Computed values

1. CuGePS in R3m, [1$\bar{1}$00]–[11$\bar{2}$0] shear strain: +3.38%: r2SCAN meta-GGA mean distance to the nearest neighbour 2.216 Å, shortest distance from Cu to its first shell of neighbours 2.221 Å, longest distance from Cu to its first shell of neighbours 2.285 Å
2. Ti$_3$WO$_8$ in Immm: HSE06 hybrid DFT volume 10.6 Å³/atom
3. Ga$_5$PAsSb$_3$ in Imm2: N12 (remark: doubtful: the gap is so narrow that the bands may be crossed or inverted) calculated band gap 0.08 eV
4. ordered BaS$_{0.25}$Se$_{0.75}$ in R$\bar{3}$m: HSE06 hybrid DFT formation energy -2.30 eV/atom